First-principles data

Task: estimate the r2SCAN meta-GGA result for NiPd2Fe (space group P4/mmm) (+2% biaxial strain in the (001) plane).
Answer: atomic volume 13 Å³ per atom

Task: estimate the DFT (PBEsol) result for Zr6MoWN12 (space group No. 8).
Answer: atomic volume 12 Å³ per atom

Task: estimate the DFT (PBEsol) result for Ag2NiAu9 (space group C2/m).
Answer: atomic volume 16 Å³ per atom

Task: estimate the r2SCAN meta-GGA result for CoNiV2Sb4 (space group No. 164).
Answer: atomic volume 18 Å³ per atom